[SevenNet-0+D3(BJ) (machine-learned potential)] chalcopyrite CdGeAs2 (I-42d): E_f = -0.05 eV/atom [experiment: formation enthalpy -64.8 kJ/mol]
[SevenNet-0 (machine-learned potential)] ordered Rb0.25Na0.75LiO (Pm): E_f = -1.43 eV/atom
[PET-MAD-S 1.6+D3(BJ) (machine-learned potential)] Na3Li3Cl4I2 (P2/m): E_f = -1.94 eV/atom
[DFT-r2SCAN] GaAlNP (R3m): E_f = -0.34 eV/atom